Calculated properties

When the (110) surface of ZnTe [F-43m] (10.9 Å film) is calculated with HSE06, the calculated energy band gap is 2.47 eV. In the lab, bulk ZnTe (cubic, F-43m) shows a band gap of 2.2 eV (298 K).
We ran PW91 on B substituting for C (next to 1 Nb and 3 Si) in NbSi2C3 [P3m1] (1 in 12) and found that its average DOS within approximately ±0.4 eV of the Fermi level is 0.328 states/eV per atom.
When zirconium on the iron site in a sheet of FeCl3 (site fraction 1/8) is calculated with HSE06 (remark: doubtful), the calculated largest energy gap near the Fermi level is 0.808 eV.
We ran PBE on the (101) surface of La2O2Te [I4/mmm] (7.9 Å film) and found that its surface energy γ is 0.71 J/m².
When Ga5AlN3As3 [Pm] is calculated with PBEsol, the crystal density is 5.472 g/cm^3, the average distance from each atom to its closest neighbor is 2.113 angstrom, the lattice parameter along the a axis is 6.213 angstrom, the lattice parameter b is 3.561 angstrom, the c is 8.810 angstrom and the conventional-cell β is 90.41 deg.
We ran PBE on the (100) surface of TeSe [C2] (22.0 Å film) and found that its ionization potential (IP) is 5.27 eV.
We ran r2SCAN on the LiC(100) surface [Immm, no. 71] (5.4 Å thick layer) and found that its surface energy γ is 0.60 J/m².
When Al5GaN4As2 [P31m, no. 157] is calculated with LDA, the volume is 13.7 Å³ per atom.